A surface O atom (bonded to H and Si, and to Ga of the adsorbate; donating an H bond to O; 0.1 Å below the adsorbate-free surface's top heavy atom) beside intact adsorbed GaCl3 on SiO₂ (amorphous, 4.1 surface OH per nm²) (coverage 0.69 per nm²) was studied in r²SCAN ΔSCF on r²SCAN+rVV10 geometries (remark: its lab check passed, but had no case like this; one small patch, and a learned potential made the glass; the surface is metastable, as it has a lower form), where its core-level O 1s binding energy (from the vacuum level of the adsorbate-free surface, calibrated to one measured line) equals 539.02 eV, its core-level O 1s binding-energy shift (relative to the substrate's own line) equals 0.81 eV, its initial-state part of the O 1s shift (relative to the substrate's own line) equals 0.84 eV and its final-state (screening) part of the O 1s shift (relative to the substrate's own line) equals -0.03 eV. An O atom (bonded to H and C, and to Hf of the surface; donating an H bond to O) of intact adsorbed iPrOH on bare (1̄11) surface of monoclinic HfO₂ (coverage 0.76 per nm²) was studied in PBEsol ΔSCF on r²SCAN+rVV10 geometries (remark: its lab check passed, but had no case like this), where its core-level O 1s binding energy (from the vacuum level of the adsorbate-free surface, calibrated to one measured line) equals 537.74 eV and its core-level O 1s binding-energy shift (relative to the substrate's own line) equals 2.09 eV.